Computed values

Task: estimate the r²SCAN+rVV10 result for a gain peak (mostly the O-H stretch of weakly hydrogen-bonded OH bonded to Si) in the infrared difference spectrum (after less before, reacting groups only, field normal to the surface, 20 cm-1 line width) of the step O-SiMe3* + SiH2Cl2 → O-SiH2Cl* + SiMe3Cl (earlier: SiMe3(NMe2) binds at O-H and loses NMe2 as HNMe2) on α-cristobalite SiO2(101) slab bearing 4.9 single silanols (≡Si-OH) per square nanometer of surface (1.6 nm² surface cell) (remark: such values missed their lab check in r2SCAN+rVV10; the product may have lower forms).
Answer: harmonic frequency 3743 cm-1